Crystal & Symmetry & Theory & Energy separation ΔE to the next valence band [eV] \\
\hline
PbScInCl6 & P312, trigonal & r2SCAN+rVV10 & 0.98 \\
Li4ZnN3H3 & Imm2, orthorhombic & DFT-r2SCAN & 0.24 \\
RbSn2Cl5 & I4/mcm, tetragonal & r2SCAN+rVV10 & 0.03 \\
Cs3HS2O8 & C2/m, monoclinic & DFT-r2SCAN & 0.00 \\
K3HoY2Se6 & C2/m, monoclinic & r2SCAN+rVV10 & 0.00 \\
magnesium hexafluorozirconate & Fm-3m, cubic & DFT-r2SCAN & 0.00 \\
calcium tetrafluoroborate & R-3, rhombohedral & r2SCAN+rVV10 & 0.08 \\
CsCaDyBr6 & P-31c, trigonal & r2SCAN+rVV10 & 0.00 \\
SrCl2·6H2O & P321, trigonal & r2SCAN+rVV10 & 0.00 \\
Ag3Sc(PO4)2 & C2/m, monoclinic & DFT-r2SCAN & 0.38 \\
PbBiVO5 & C2/m & DFT-r2SCAN & 0.25 \\
silver aluminum disulfide & R-3m, rhombohedral & DFT-r2SCAN & 0.00 \\
AgAsSeO6 & P312 & DFT-r2SCAN & 0.00 \\
Tb(SeO3)Cl & Pnma, orthorhombic & DFT-r2SCAN & 0.00 \\
calcium tantalum oxynitride & P21/c, monoclinic & DFT-r2SCAN & 0.00 \\
C14H12O2 & P-1, triclinic & r2SCAN+rVV10 & 0.02 \\